Computed values

a-InGaZnO4 model prepared by cooling at 270 K/ps, In atom (bonded to 4 O at 2.03 to 2.12 Å), defect-free, quenched sample 7 | LAK on r2SCAN geometries (remark: such values missed their lab check, which had only other elements; a learned potential made the glass) | ¹¹⁵In quadrupolar coupling constant C_Q 185 MHz
alpha-quartz silica in P3221, trigonal, oxygen monovacancy next to a fluorine atom occupying an oxygen lattice site (VO–FO), charge 0, spin 1/2, about C1 symmetry, nucleus: O with 2 Si at 1.61 to 1.62 Å, 3.19 Å from the atom with the most spin | PBEsol on HSE06 geometries | isotropic ¹⁷O HFCC -20.0 MHz | uniaxial hyperfine constant b of the oxygen-17 nucleus (A∥ = a + 2b) -2.08 MHz | nuclear quadrupole coupling constant of ¹⁷O -5.19 MHz | Voronoi atomic spin population ρ 0.034 electrons